First-principles data

Within binary-encounter-Bethe (BEB) theory on G0W0 levels//ωB97X-D3(BJ), gaseous GeCl3(OSiH3) (name: trichloro(siloxy)germane) (remark: not checked against measurements) is found to have an electron-impact ionization rate coefficient (Maxwellian electrons, kT = 2 eV) of 2.3e-16 m³/s, an electron-impact ionization rate coefficient (Maxwellian electrons, kT = 3 eV) of 2.6e-15 m³/s, an electron-impact ionization rate coefficient (Maxwellian electrons, kT = 5 eV) of 2.1e-14 m³/s and an electron-impact ionization rate coefficient (Maxwellian electrons, kT = 10 eV) of 1.2e-13 m³/s. gaseous AlH2(OH2) (name: aquadihydridoaluminium) was studied in binary-encounter-Bethe (BEB) theory on G0W0 levels//ωB97X-D3(BJ) (remark: not checked against measurements), where its electron-impact ionization rate coefficient (Maxwellian electrons, kT = 2 eV) equals 9.8e-16 m³/s, its electron-impact ionization rate coefficient (Maxwellian electrons, kT = 3 eV) equals 4.6e-15 m³/s, its electron-impact ionization rate coefficient (Maxwellian electrons, kT = 5 eV) equals 1.9e-14 m³/s and its electron-impact ionization rate coefficient (Maxwellian electrons, kT = 10 eV) equals 7.1e-14 m³/s. gaseous SnCl2(SMe2) (name: dichloro(dimethyl sulfide)tin) was studied in binary-encounter-Bethe (BEB) theory on G0W0 levels//ωB97X-D3(BJ) (remark: not checked against measurements), where its electron-impact ionization rate coefficient (Maxwellian electrons, kT = 2 eV) equals 7.8e-16 m³/s, its electron-impact ionization rate coefficient (Maxwellian electrons, kT = 3 eV) equals 5.9e-15 m³/s, its electron-impact ionization rate coefficient (Maxwellian electrons, kT = 5 eV) equals 3.6e-14 m³/s and its electron-impact ionization rate coefficient (Maxwellian electrons, kT = 10 eV) equals 1.7e-13 m³/s. Within binary-encounter-Bethe (BEB) theory on Hartree-Fock orbitals with an ωB97M-V threshold, gaseous V(SiMe3)Cl3 (name: trichloro(trimethylsilyl)vanadium) (remark: not checked against measurements) is found to have an electron-impact ionization rate coefficient (Maxwellian electrons, kT = 2 eV) of 3.9e-16 m³/s, an electron-impact ionization rate coefficient (Maxwellian electrons, kT = 3 eV) of 3.6e-15 m³/s, an electron-impact ionization rate coefficient (Maxwellian electrons, kT = 5 eV) of 2.7e-14 m³/s and an electron-impact ionization rate coefficient (Maxwellian electrons, kT = 10 eV) of 1.5e-13 m³/s. gaseous PMe2(iPr) (name: isopropyldimethylphosphine) was studied in binary-encounter-Bethe (BEB) theory on G0W0 levels//ωB97X-D3(BJ) (remark: not checked against measurements), where its electron-impact ionization rate coefficient (Maxwellian electrons, kT = 2 eV) equals 6.2e-16 m³/s, its electron-impact ionization rate coefficient (Maxwellian electrons, kT = 3 eV) equals 4.5e-15 m³/s, its electron-impact ionization rate coefficient (Maxwellian electrons, kT = 5 eV) equals 2.8e-14 m³/s and its electron-impact ionization rate coefficient (Maxwellian electrons, kT = 10 eV) equals 1.4e-13 m³/s. Within binary-encounter-Bethe (BEB) theory on G0W0 levels//ωB97X-D3(BJ), gaseous 1-C6H12 (name: 1-hexene) (remark: not checked against measurements) is found to have an electron-impact ionization rate coefficient (Maxwellian electrons, kT = 2 eV) of 3.2e-16 m³/s, an electron-impact ionization rate coefficient (Maxwellian electrons, kT = 3 eV) of 2.9e-15 m³/s, an electron-impact ionization rate coefficient (Maxwellian electrons, kT = 5 eV) of 2.1e-14 m³/s and an electron-impact ionization rate coefficient (Maxwellian electrons, kT = 10 eV) of 1.1e-13 m³/s. Within binary-encounter-Bethe (BEB) theory on G0W0 levels//ωB97X-D3(BJ), gaseous GeMe(SiH3) (name: methyl(silyl)germanium) (remark: not checked against measurements) is found to have an electron-impact ionization rate coefficient (Maxwellian electrons, kT = 2 eV) of 7.6e-16 m³/s, an electron-impact ionization rate coefficient (Maxwellian electrons, kT = 3 eV) of 4.8e-15 m³/s, an electron-impact ionization rate coefficient (Maxwellian electrons, kT = 5 eV) of 2.5e-14 m³/s and an electron-impact ionization rate coefficient (Maxwellian electrons, kT = 10 eV) of 1.1e-13 m³/s. Within binary-encounter-Bethe (BEB) theory on G0W0 levels//ωB97X-D3(BJ), gaseous In(MeCp) (name: (methylcyclopentadienyl)indium) (remark: not checked against measurements) is found to have an electron-impact ionization rate coefficient (Maxwellian electrons, kT = 2 eV) of 1.2e-15 m³/s, an electron-impact ionization rate coefficient (Maxwellian electrons, kT = 3 eV) of 6.9e-15 m³/s, an electron-impact ionization rate coefficient (Maxwellian electrons, kT = 5 eV) of 3.6e-14 m³/s and an electron-impact ionization rate coefficient (Maxwellian electrons, kT = 10 eV) of 1.6e-13 m³/s. Within binary-encounter-Bethe (BEB) theory on Hartree-Fock orbitals with an ωB97M-V threshold, gaseous CoCp(CNMe) (name: (cyclopentadienyl)(methyl isocyanide)cobalt) (remark: not checked against measurements) is found to have an electron-impact ionization rate coefficient (Maxwellian electrons, kT = 2 eV) of 1.4e-15 m³/s. Within binary-encounter-Bethe (BEB) theory on Hartree-Fock orbitals with an ωB97M-V threshold, gaseous SbMe2(OSiMe3) (name: dimethyl(trimethylsiloxo)antimony) (remark: not checked against measurements) is found to have an electron-impact ionization rate coefficient (Maxwellian electrons, kT = 2 eV) of 6.3e-16 m³/s, an electron-impact ionization rate coefficient (Maxwellian electrons, kT = 3 eV) of 4.7e-15 m³/s, an electron-impact ionization rate coefficient (Maxwellian electrons, kT = 5 eV) of 3e-14 m³/s and an electron-impact ionization rate coefficient (Maxwellian electrons, kT = 10 eV) of 1.6e-13 m³/s. Within binary-encounter-Bethe (BEB) theory on G0W0 levels//ωB97X-D3(BJ), gaseous GeMe3(OPh) (name: trimethyl(phenoxy)germane) (remark: not checked against measurements) is found to have an electron-impact ionization rate coefficient (Maxwellian electrons, kT = 2 eV) of 9e-16 m³/s, an electron-impact ionization rate coefficient (Maxwellian electrons, kT = 3 eV) of 6.6e-15 m³/s, an electron-impact ionization rate coefficient (Maxwellian electrons, kT = 5 eV) of 4e-14 m³/s and an electron-impact ionization rate coefficient (Maxwellian electrons, kT = 10 eV) of 2e-13 m³/s. Within binary-encounter-Bethe (BEB) theory on G0W0 levels//ωB97X-D3(BJ), gaseous CoCp(thf) (name: (cyclopentadienyl)(tetrahydrofuran)cobalt) (remark: not checked against measurements) is found to have an electron-impact ionization rate coefficient (Maxwellian electrons, kT = 2 eV) of 2.5e-15 m³/s, an electron-impact ionization rate coefficient (Maxwellian electrons, kT = 3 eV) of 1.2e-14 m³/s, an electron-impact ionization rate coefficient (Maxwellian electrons, kT = 5 eV) of 5.3e-14 m³/s and an electron-impact ionization rate coefficient (Maxwellian electrons, kT = 10 eV) of 2.3e-13 m³/s. Within binary-encounter-Bethe (BEB) theory on G0W0 levels//ωB97X-D3(BJ), gaseous ZrCp2Cl2 (name: dichlorobis(cyclopentadienyl)zirconium) (remark: not checked against measurements) is found to have an electron-impact ionization rate coefficient (Maxwellian electrons, kT = 2 eV) of 1.2e-15 m³/s, an electron-impact ionization rate coefficient (Maxwellian electrons, kT = 3 eV) of 9.1e-15 m³/s, an electron-impact ionization rate coefficient (Maxwellian electrons, kT = 5 eV) of 5.5e-14 m³/s and an electron-impact ionization rate coefficient (Maxwellian electrons, kT = 10 eV) of 2.6e-13 m³/s. Within binary-encounter-Bethe (BEB) theory on G0W0 levels//ωB97X-D3(BJ), gaseous Ge(Me-amd)2 (name: bis(N,N'-dimethylacetamidinato)germanium) (remark: not checked against measurements) is found to have an electron-impact ionization rate coefficient (Maxwellian electrons, kT = 2 eV) of 2.1e-15 m³/s, an electron-impact ionization rate coefficient (Maxwellian electrons, kT = 3 eV) of 1.2e-14 m³/s, an electron-impact ionization rate coefficient (Maxwellian electrons, kT = 5 eV) of 6.2e-14 m³/s and an electron-impact ionization rate coefficient (Maxwellian electrons, kT = 10 eV) of 2.8e-13 m³/s. gaseous CrF2 (name: chromium difluoride) was studied in binary-encounter-Bethe (BEB) theory on G0W0 levels//ωB97X-D3(BJ) (remark: not checked against measurements), where its electron-impact ionization rate coefficient (Maxwellian electrons, kT = 2 eV) equals 7.4e-17 m³/s, its electron-impact ionization rate coefficient (Maxwellian electrons, kT = 3 eV) equals 7.3e-16 m³/s, its electron-impact ionization rate coefficient (Maxwellian electrons, kT = 5 eV) equals 5.6e-15 m³/s and its electron-impact ionization rate coefficient (Maxwellian electrons, kT = 10 eV) equals 3.4e-14 m³/s. Within binary-encounter-Bethe (BEB) theory on G0W0 levels//ωB97X-D3(BJ), gaseous CoClBr (name: bromochlorocobalt) (remark: not checked against measurements) is found to have an electron-impact ionization rate coefficient (Maxwellian electrons, kT = 2 eV) of 2.3e-16 m³/s, an electron-impact ionization rate coefficient (Maxwellian electrons, kT = 3 eV) of 2.1e-15 m³/s, an electron-impact ionization rate coefficient (Maxwellian electrons, kT = 5 eV) of 1.5e-14 m³/s and an electron-impact ionization rate coefficient (Maxwellian electrons, kT = 10 eV) of 7.5e-14 m³/s. gaseous Ti(OiPr)2 (name: diisopropoxotitanium) was studied in binary-encounter-Bethe (BEB) theory on G0W0 levels//ωB97X-D3(BJ) (remark: not checked against measurements), where its electron-impact ionization rate coefficient (Maxwellian electrons, kT = 2 eV) equals 1.1e-15 m³/s, its electron-impact ionization rate coefficient (Maxwellian electrons, kT = 3 eV) equals 6.5e-15 m³/s, its electron-impact ionization rate coefficient (Maxwellian electrons, kT = 5 eV) equals 3.7e-14 m³/s and its electron-impact ionization rate coefficient (Maxwellian electrons, kT = 10 eV) equals 1.8e-13 m³/s. gaseous BH3(thf) (name: trihydrido(tetrahydrofuran)boron) was studied in binary-encounter-Bethe (BEB) theory on G0W0 levels//ωB97X-D3(BJ) (remark: not checked against measurements), where its electron-impact ionization rate coefficient (Maxwellian electrons, kT = 2 eV) equals 2.6e-16 m³/s, its electron-impact ionization rate coefficient (Maxwellian electrons, kT = 3 eV) equals 2.5e-15 m³/s, its electron-impact ionization rate coefficient (Maxwellian electrons, kT = 5 eV) equals 1.8e-14 m³/s and its electron-impact ionization rate coefficient (Maxwellian electrons, kT = 10 eV) equals 1e-13 m³/s. gaseous AsI3 (name: arsenic triiodide) was studied in binary-encounter-Bethe (BEB) theory on G0W0 levels//ωB97X-D3(BJ) (remark: not checked against measurements), where its electron-impact ionization rate coefficient (Maxwellian electrons, kT = 2 eV) equals 1.3e-15 m³/s, its electron-impact ionization rate coefficient (Maxwellian electrons, kT = 3 eV) equals 8.8e-15 m³/s, its electron-impact ionization rate coefficient (Maxwellian electrons, kT = 5 eV) equals 4.7e-14 m³/s and its electron-impact ionization rate coefficient (Maxwellian electrons, kT = 10 eV) equals 2e-13 m³/s. Within binary-encounter-Bethe (BEB) theory on G0W0 levels//ωB97X-D3(BJ), gaseous HfMeCl3 (name: trichloro(methyl)hafnium) (remark: not checked against measurements) is found to have an electron-impact ionization rate coefficient (Maxwellian electrons, kT = 2 eV) of 2.9e-16 m³/s, an electron-impact ionization rate coefficient (Maxwellian electrons, kT = 3 eV) of 3e-15 m³/s, an electron-impact ionization rate coefficient (Maxwellian electrons, kT = 5 eV) of 2.2e-14 m³/s and an electron-impact ionization rate coefficient (Maxwellian electrons, kT = 10 eV) of 1.2e-13 m³/s. Within binary-encounter-Bethe (BEB) theory on G0W0 levels//ωB97X-D3(BJ), gaseous nacnac (name: the neutral radical of the N,N'-dimethyl-2,4-pentanediiminato ligand) (remark: not checked against measurements) is found to have an electron-impact ionization rate coefficient (Maxwellian electrons, kT = 2 eV) of 6.8e-16 m³/s, an electron-impact ionization rate coefficient (Maxwellian electrons, kT = 3 eV) of 5e-15 m³/s, an electron-impact ionization rate coefficient (Maxwellian electrons, kT = 5 eV) of 3.1e-14 m³/s and an electron-impact ionization rate coefficient (Maxwellian electrons, kT = 10 eV) of 1.6e-13 m³/s. gaseous Zr(OMe) (name: methoxozirconium) was studied in binary-encounter-Bethe (BEB) theory on G0W0 levels//ωB97X-D3(BJ) (remark: not checked against measurements), where its electron-impact ionization rate coefficient (Maxwellian electrons, kT = 2 eV) equals 3.6e-15 m³/s, its electron-impact ionization rate coefficient (Maxwellian electrons, kT = 3 eV) equals 1.3e-14 m³/s, its electron-impact ionization rate coefficient (Maxwellian electrons, kT = 5 eV) equals 4.4e-14 m³/s and its electron-impact ionization rate coefficient (Maxwellian electrons, kT = 10 eV) equals 1.3e-13 m³/s. gaseous Mo(vtms)(CO)4 (name: tetracarbonyl(vinyltrimethylsilane)molybdenum) was studied in binary-encounter-Bethe (BEB) theory on G0W0 levels//ωB97X-D3(BJ) (remark: not checked against measurements; a structure keeps a stray imaginary mode), where its electron-impact ionization rate coefficient (Maxwellian electrons, kT = 2 eV) equals 1.6e-15 m³/s, its electron-impact ionization rate coefficient (Maxwellian electrons, kT = 3 eV) equals 9.6e-15 m³/s, its electron-impact ionization rate coefficient (Maxwellian electrons, kT = 5 eV) equals 5.3e-14 m³/s and its electron-impact ionization rate coefficient (Maxwellian electrons, kT = 10 eV) equals 2.6e-13 m³/s. gaseous TeO2(OH)2 (name: dihydroxodioxotellurium) was studied in binary-encounter-Bethe (BEB) theory on G0W0 levels//ωB97X-D3(BJ) (remark: not checked against measurements), where its electron-impact ionization rate coefficient (Maxwellian electrons, kT = 2 eV) equals 1e-16 m³/s, its electron-impact ionization rate coefficient (Maxwellian electrons, kT = 3 eV) equals 1.2e-15 m³/s, its electron-impact ionization rate coefficient (Maxwellian electrons, kT = 5 eV) equals 9.6e-15 m³/s and its electron-impact ionization rate coefficient (Maxwellian electrons, kT = 10 eV) equals 6e-14 m³/s.